{"formula": "trigonal Pb₅ZnS₃Te₃", "sg": "P3m1, #156", "case": "with the lattice vectors of Pb₅CdS₃Te₃", "xc": "evGW0@r²SCAN", "calculated bandgap energy [eV]": 1.07}
{"formula": "trigonal ScTi₃Bi₂P₂", "sg": "P3m1, #156", "xc": "HSE12s", "calculated bandgap energy [eV]": 0.00}
{"formula": "rhombohedral HfSeHBr", "sg": "R3m, #160", "xc": "HSE06+D3(BJ)", "calculated bandgap energy [eV]": 2.69}
{"formula": "triclinic ordered Sn₁.₅Ge₁.₅Cl₈", "sg": "P1, #1", "xc": "DFT (LDA)", "calculated bandgap energy [eV]": 1.53}
{"formula": "rhombohedral CrInF₆", "sg": "R3̄, #148", "xc": "hybrid DFT (HSE06)", "calculated bandgap energy [eV]": 5.14}
{"formula": "WMo₂ReS₈", "case": "atomically thin sheet, uniaxially strained by +2% along a shortest lattice vector, transverse dimensions unchanged", "xc": "DFT (r2SCAN)", "calculated bandgap energy [eV]": 0.00}
{"formula": "A15 Mo₃Pt", "xc": "WC+SOC", "calculated bandgap energy [eV]": 0.00, "measured": "band gap 0 eV (A15, a metal, no gap)"}
{"formula": "Mo4SeTe7", "sg": "P3m1", "xc": "r²SCAN+rVV10", "calculated bandgap energy [eV]": 0.46}